Task: estimate the PBE result for Lu2Ge2O5 [P-3m1].
Answer: mean electron mass 0.36 electron masses

Q: What does PBE give for HfGeZr2S8 [C222]?
A: The mean electron mass is 0.49 electron masses.

Q: What does PBEsol give for MgPb4S3Se2 [Cm] (+4.5% shear strain between [001] and [010])?
A: The mean electron mass is 0.21 electron masses.

Q: What does PBE give for ordered Sn0.25Ge0.75O2 [Immm]?
A: The mean electron mass is 0.21 electron masses.